Sr₄In₂Zn₆Sn₃Ge₅ [Fmm2], (001)-plane biaxial strain: -0.75% by HSE06 → strain energy 0.955 meV atom⁻¹, avg. in-plane stress (+ = tension) -0.899 GPa